{"formula": "PtNbS3Se", "sg": "P3m1, trigonal", "xc": "rVV10", "E_f [eV atom⁻¹]": -0.71}
{"formula": "LaVO4 (lanthanum vanadate)", "sg": "I41/a, tetragonal", "xc": "DFT (PBEsol)", "E_f [eV atom⁻¹]": -3.06}
{"formula": "CaSnS2", "sg": "P4/mmm", "xc": "DFT (LDA)", "E_f [eV atom⁻¹]": -1.43}
{"formula": "ordered Al1.5Ga0.5S3", "sg": "P1, triclinic", "xc": "DFT (r2SCAN)", "E_f [eV atom⁻¹]": -1.16}
{"formula": "NaSr4B3N6", "sg": "Im-3m", "xc": "SG4", "E_f [eV atom⁻¹]": -1.02}
{"formula": "HgPdZr4", "sg": "P4/mmm, tetragonal", "xc": "DFT (LDA)", "E_f [eV atom⁻¹]": -0.49}
{"formula": "Al6AuAg3Sr2", "sg": "P-6m2, hexagonal", "xc": "hybrid DFT (HSE06)", "E_f [eV atom⁻¹]": -0.35}
{"formula": "Al2CuTi", "sg": "Fm-3m, cubic", "xc": "hybrid DFT (HSE06)", "remark": "doubtful: it includes the strain energy of another functional's geometry", "E_f [eV atom⁻¹]": -0.10}
{"formula": "ordered Sr0.5Ca0.5", "sg": "R-3m, rhombohedral", "xc": "hybrid DFT (HSE06)", "remark": "doubtful: it includes the strain energy of another functional's geometry", "E_f [eV atom⁻¹]": 0.03}
{"formula": "In3BP3Sb", "sg": "P3m1, trigonal", "xc": "DFT (r2SCAN)", "E_f [eV atom⁻¹]": 0.12}
{"formula": "Sn2AuAg2", "sg": "P3m1, trigonal", "xc": "PET-OMat-S (machine-learned potential)", "E_f [eV atom⁻¹]": -0.02}
{"formula": "TiZr4", "sg": "R-3m", "xc": "MACE-MPA-0 (machine-learned potential)", "E_f [eV atom⁻¹]": 0.11}